When KSrSb (P6$_{3}$/mmc, hexagonal) (start: r²SCAN) is calculated with GW (G₀W₀@r2SCAN), the theoretical band-gap energy is 1.53 eV. When Ga2Te3 (Cc) is calculated with HSE06, the theoretical band-gap energy is 1.36 eV. Experiment gives Ga2Te3 (sphalerite, F-43m) a band gap of 1.35 eV (298 K). When BaV(PO4)2 (C2/m) is calculated with HSE06, the theoretical band-gap energy is 3.10 eV. When KNi$_{4}$Te$_{2}$Se (P4/mmm, tetragonal) is calculated with r²SCAN, the theoretical band-gap energy is 0.00 eV. When SrLaTcN$_{4}$ (P2$_{1}$, monoclinic) is calculated with HSE06, the theoretical band-gap energy is 2.90 eV. We ran HSE06 on Lu$_{4}$Al$_{2}$O$_{9}$ (P2$_{1}$/c, monoclinic) and found that its theoretical band-gap energy is 5.74 eV. We ran PBE on SrPt$_{2}$Cd (Cmcm, orthorhombic) and found that its theoretical band-gap energy is 0.00 eV. When Ba$_{3}$ZnTa$_{2}$O$_{9}$ (Immm, orthorhombic) is calculated with r2SCANh, the theoretical band-gap energy is 4.23 eV. We ran G0W0 with spin-orbit coupling on LiBaAs (P$\bar{6}$m2, hexagonal) and found that its theoretical band-gap energy is 1.41 eV. We ran HSE06 on TaSbIF$_{7}$ (P2$_{1}$, monoclinic) and found that its theoretical band-gap energy is 4.42 eV. We ran HSE06 on Be$_{4}$Si$_{2}$O$_{7}$Cl$_{2}$ (Cmc2$_{1}$, orthorhombic) and found that its theoretical band-gap energy is 6.90 eV. When CrAs$_{2}$O$_{7}$ (P2$_{1}$/c, monoclinic) is calculated with r2SCAN+U, the theoretical band-gap energy is 0.62 eV. We ran HSE06 on alpha-quartz BeF2 (P3121) and found that its theoretical band-gap energy is 10.65 eV. We ran r²SCAN on BiW$_{3}$O$_{9}$ (P6/mmm, hexagonal) and found that its theoretical band-gap energy is 0.00 eV. We ran r2SCAN+rVV10 on BaCo$_{2}$Se$_{3}$ (Cmcm, orthorhombic) and found that its theoretical band-gap energy is 0.25 eV. When CsLiCdSe$_{2}$ (I$\bar{4}$m2, tetragonal) is calculated with HSE06, the theoretical band-gap energy is 2.63 eV. When PbLaO2Cl (Cmcm) is calculated with DD-r2SCANH with spin-orbit coupling, the theoretical band-gap energy is 4.73 eV. We ran r²SCAN on ScGaF$_{6}$ (R$\bar{3}$, rhombohedral) and found that its theoretical band-gap energy is 7.42 eV. When Li$_{3}$AlS$_{3}$ (P1, triclinic) is calculated with HSE06, the theoretical band-gap energy is 5.02 eV. When PbB$_{2}$O$_{3}$F$_{2}$ (P31m, trigonal) is calculated with HSE06, the theoretical band-gap energy is 6.81 eV. We ran HSE06 on BaCoN (P6$_{3}$/mmc, hexagonal) and found that its theoretical band-gap energy is 2.04 eV. When SrCrTeO$_{6}$ (P$\bar{4}$2$_{1}$m, tetragonal) is calculated with r2SCAN+U+rVV10, the theoretical band-gap energy is 2.56 eV. We ran HSE06 on Au$_{2}$InAlSe$_{4}$ (I222, orthorhombic) and found that its theoretical band-gap energy is 2.06 eV. When Na$_{7}$Bi$_{3}$ (I4/m, tetragonal) is calculated with PBE, the theoretical band-gap energy is 0.00 eV.